{"compound": "tetragonal Au9CuIn2", "space_group": "P4/mmm", "system": "nickel-on-gold substitution (site 3 of 4), 1 in every 18 substituted", "method": "HSE", "density of states N(E) averaged over approximately EF ± 0.4 eV [states/eV per atom]": 0.263}
{"compound": "Ir4Ga3Al", "space_group": "P4/mmm", "method": "r2SCAN+SOC", "density of states N(E) averaged over approximately EF ± 0.4 eV [states/eV per atom]": 0.298}